Calculated properties

Crystal & Symmetry & Case & Functional & Surface energy [J/m2] \\
\hline
CsO3Br & R3m & (11-20) surface, 16.1 Å film & r2SCAN+D4 & 0.27 \\